Calculated properties

1. BaSrLa2V2O8 (Amm2): HSE06 (remark: doubtful: it includes the strain energy of another functional's geometry) energy of mixing from SrLaVO4 and BaLaVO4 in the Cmcm structure 3.365 meV/atom